Calculations on C15 CaIr$_{2}$ with r²SCAN yield a sizes of spin moments (with spin-orbit coupling, Ir) of 0.10 μB and a net spin moment (with spin-orbit coupling) of 0.19 μB per formula unit. Calculations on C7H4AgBrO3 (P21/c) with r2SCAN+rVV10 yield a volume of 11.4 Å³/atom.